Computed values

formula  system  theory  remark  result
amorphous HfO2 with 6.7 OH per nm²  reaction C2H5S* + H* → EtSH at a full inhibitor layer of ethanethiol (bound by EtSH + OH* → C2H5S* + H2O; 3.3 per nm²), 1.19 nm² cell  r2SCAN+rVV10  one patch of a glass that a learned potential made; the reference surface relaxed to a lower form  d_TS(H–S) of the bond formed in the reaction 1.45 Å; O–H separation at the saddle point for the bond that breaks 1.61 Å; S-Hf interatomic distance at the TS geometry (shorter of two bonds broken in the reaction) 2.77 Å; sulfur–hafnium distance in the transition state for the longer of the two such bonds broken in the reaction 3.14 Å; lower bound on the imaginary frequency of the transition state 112 cm-1; ZPE correction to the barrier -0.10 eV
bare Cu(111) surface  reaction CH3S* + H2O → MeSH + OH* at a full inhibitor layer of methanethiol (bound by MeSH → CH3S* + ½ H2; 6.1 per nm²), slab cell with a surface area of 1.48 nm²  r2SCAN+rVV10  -  d_TS(H–S) of the bond formed in the reaction 1.45 Å; O–H separation at the saddle point for the bond that breaks 1.39 Å; S-Cu interatomic distance at the TS geometry (shorter of two bonds broken in the reaction) 2.45 Å; sulfur–copper distance in the transition state for the longer of the two such bonds broken in the reaction 3.58 Å; lower bound on the imaginary frequency of the transition state 155 cm-1; ZPE contribution to the energy of the transition state measured from the separated reactants -0.03 eV
a-Ta2O5 (4.7 OH/nm²)  reaction C4H9S* + H2O → BuSH + OH* at a full inhibitor layer of butanethiol (bound by BuSH + OH* → C4H9S* + H2O; 3.1 per nm²), slab cell with a surface area of 1.27 nm²  r2SCAN+rVV10  one patch of a glass that a learned potential made; the slab has a lower form  d_TS(H–S) of the bond formed in the reaction 1.55 Å; d_TS(O–Ta) of the bond formed in the reaction 2.07 Å; O–H separation at the saddle point for the bond that breaks 1.31 Å; S–Ta separation at the saddle point for the bond that breaks 2.64 Å; lower bound on the imaginary frequency of the transition state 968 cm-1; ZPE contribution to the energy of the transition state measured from the separated reactants -0.05 eV
Si(100)-(2×1), with one NH2 and one H on each dimer, and every NH2 on the same side of the row  reaction C4H9S* → C4H8 + SH* at a full inhibitor layer of butanethiol (bound by BuSH + NH2* → C4H9S* + NH3; 3.4 per nm²), 1.18 nm² cell  r2SCAN+rVV10  -  d_TS(H–S) of the bond formed in the reaction 1.92 Å; S–C separation at the saddle point for the bond that breaks 2.78 Å; C–H separation at the saddle point for the bond that breaks 1.26 Å; lower bound on the imaginary frequency of the transition state 1227 cm-1; ZPE correction to the barrier -0.24 eV
a-Si3N4 slab terminated by NH2 (4.3 nm⁻²) and NH (4.3 nm⁻²)  reaction C6H5S* + H2O → PhSH + OH* at a full inhibitor layer of benzenethiol (bound by PhSH + NH2* → C6H5S* + NH3; 3.4 per nm²), slab cell with a surface area of 1.16 nm²  r2SCAN+rVV10  one patch of a glass that a learned potential made; the slab has a lower form  d_TS(H–S) of the bond formed in the reaction 1.81 Å; d_TS(O–Si) of the bond formed in the reaction 1.91 Å; O–H separation at the saddle point for the bond that breaks 1.06 Å; S–Si separation at the saddle point for the bond that breaks 2.75 Å; lower bound on the imaginary frequency of the transition state 179 cm-1; ZPE contribution to the energy of the transition state measured from the separated reactants 0.01 eV
hydroxylated m-ZrO2(-111) slab carrying 4.5 bridging OH per nm²  reaction C4H9S* + H2 → BuSH + H* at a full inhibitor layer of butanethiol (bound by BuSH + OH* → C4H9S* + H2O; 3.0 per nm²), slab cell with a surface area of 1.33 nm²  r2SCAN+rVV10  the reference surface relaxed to a lower form; the surface rearranged as it relaxed  d_TS(H–S) of the bond formed in the reaction 1.37 Å; d_TS(H–Zr) of the bond formed in the reaction 1.94 Å; interatomic H–H distance at the TS for a bond that breaks 1.75 Å; S-Zr interatomic distance at the TS geometry (shorter of two bonds broken in the reaction) 2.88 Å; sulfur–zirconium distance in the transition state for the longer of the two such bonds broken in the reaction 4.37 Å; lower bound on the imaginary frequency of the transition state 109 cm-1